Calculated properties

gas-phase dissociative electron attachment e⁻ + MgMeCl → MgMe⁻ + Cl
functional: CCSD(T)//ωB97X-D3(BJ)
remark: not checked against measurements
thermochemical threshold energy at 0 K: 3.99 eV

the gas-phase ion-pair formation e⁻ + SnMe2Et → SnMeEt⁺ + CH3⁻ + e⁻
functional: ωB97M-V//ωB97X-D3(BJ)
remark: not checked against measurements
thermochemical threshold energy at 0 K: 9.12 eV